DFT results

When monoclinic Ca2RhSbO6 (space group No. 14) is calculated with r2SCAN, the specific heat capacity at constant volume cV (T = 298 K) is 0.481 J/g·K.

When monoclinic CsHg5Cl11 (space group No. 12) is calculated with r2SCAN+rVV10, the specific heat capacity at constant volume cV (T = 298 K) is 0.265 J/g·K.

We ran r2SCAN+rVV10 on Ba2H2Se (space group P-3m1) and found that its specific heat capacity at constant volume cV (T = 298 K) is 0.268 J/g·K.

When NaMg(SO4)F (space group C2/c) is calculated with r2SCAN, the specific heat capacity at constant volume cV (T = 298 K) is 0.849 J/g·K.

We ran r2SCAN on orthorhombic CaSn2O5 (space group No. 63) and found that its specific heat capacity at constant volume cV (T = 298 K) is 0.429 J/g·K.

We ran r2SCAN on alpha-BaZn2As2 (space group No. 62) and found that its specific heat capacity at constant volume cV (T = 298 K) is 0.287 J/g·K.

We ran r2SCAN on tetragonal Na2Zn2O3 (space group No. 96) and found that its specific heat capacity at constant volume cV (T = 298 K) is 0.656 J/g·K.

We ran r2SCAN on KLi2BO3 (space group Pnma) and found that its specific heat capacity at constant volume cV (T = 298 K) is 1.05 J/g·K.